1. Ta3V(110) slab [Fm-3m, cubic], 9.1 Å thin film: r2SCAN+rVV10 density of states within about 0.2 eV of the Fermi level 1.342 states/eV per atom
2. CaHe2ZrF6 [Fm-3m, cubic], neutral Ca-site vacancy, 40-atom supercell: DFT (r2SCAN) net spin moment of the cell 2 μB
3. UPt(001) slab [Cmcm, orthorhombic], 4.0 Å thin film: DFT (PBEsol) net moment 1.11 μB per atom
4. Sc3SbSe2 [C2/c, monoclinic], Te at the Se position (site 1 of 2), 1 in every 12 substituted: DFT (PBEsol) substitution energy 0.97 eV